Simulation summary

BaNb2O3 (I4/mmm) / r2SCAN meta-GGA / shear elastic modulus: 70 GPa / Young's modulus: 184 GPa
cubic Ti$_{4}$Mn$_{3}$LaO$_{12}$ (No. 204) / r2SCAN meta-GGA / shear elastic modulus: 109 GPa / Young's modulus: 279 GPa
ZrAl2Ge (I4/mmm) / r2SCAN meta-GGA / shear elastic modulus: 72 GPa / Young's modulus: 178 GPa
tetragonal Al$_{5}$GeP$_{4}$ (No. 119) / DFT (PBEsol) / shear elastic modulus: 38 GPa / Young's modulus: 99 GPa
orthorhombic CdSc$_{4}$HfAs$_{6}$O$_{24}$ (No. 44) / r2SCAN meta-GGA / shear elastic modulus: 71 GPa / Young's modulus: 186 GPa
triclinic Lu$_{8}$O$_{11}$ (No. 2) / r2SCAN meta-GGA / shear elastic modulus: 69 GPa / Young's modulus: 179 GPa
orthorhombic indium metal (No. 63) / r²SCAN+rVV10 / shear elastic modulus: 12 GPa / Young's modulus: 32 GPa [measured: In (I4/mmm): shear modulus 3.6 GPa; In (tetragonal, I4/mmm): Young's modulus 10.5 GPa]
Sr2YS3 (C2/m) / r²SCAN+rVV10 / shear elastic modulus: 45 GPa / Young's modulus: 110 GPa
hexagonal ThTl$_{2}$Te$_{3}$ (No. 193) / r²SCAN+rVV10 / shear elastic modulus: 14 GPa / Young's modulus: 36 GPa
tetragonal In$_{3}$AgAs$_{2}$Te$_{2}$ (No. 115) / r²SCAN+rVV10 / shear elastic modulus: 19 GPa / Young's modulus: 50 GPa
orthorhombic BCTSe (No. 40) / r²SCAN+rVV10 / shear elastic modulus: 23 GPa / Young's modulus: 58 GPa
BaGeSe2 (Pbcm) / r2SCAN meta-GGA / shear elastic modulus: 10 GPa / Young's modulus: 26 GPa
monoclinic BiSb$_{7}$Te$_{12}$ (No. 12) / r²SCAN+rVV10 / shear elastic modulus: 20 GPa / Young's modulus: 49 GPa
Co2O3 (Fddd) / r²SCAN+U / shear elastic modulus: 122 GPa / Young's modulus: 301 GPa
Sr2CaONF (Imm2) / r2SCAN meta-GGA / shear elastic modulus: 52 GPa / Young's modulus: 128 GPa
hexagonal AlTa$_{2}$B$_{6}$ (No. 191) / DFT (PBEsol) / shear elastic modulus: 154 GPa / Young's modulus: 383 GPa